crystal  symmetry  case  method  remark  result
HfZrTi2Cr2Ru2  P-4m2  -  SevenNet-l3i5 (machine-learned potential)  -  lowest Γ-point phonon frequency excluding acoustic modes (imaginary reported as negative) 72.74 cm⁻¹
Ba2ScAgO4  P4/mmm  -  GGA-PBEsol  -  lowest Γ-point phonon frequency excluding acoustic modes (imaginary reported as negative) 76.48 cm⁻¹; ⟨ε_∞⟩ 4.915; orientationally averaged refractive index in the long-wavelength limit 2.217; Δn (n_e − n_o) 0.091
Cu2Hf3Si4  C2/m  -  PET-OMat-S (machine-learned potential)  -  lowest Γ-point phonon frequency excluding acoustic modes (imaginary reported as negative) 44.57 cm⁻¹
COTe  R3m  under uniaxial strain of +2% in the [11-20] direction  HSE06+D3  doubtful: the differences between the cells may be largely numerical noise or rounding  lowest Γ-point phonon frequency excluding acoustic modes (imaginary reported as negative) 68.27 cm⁻¹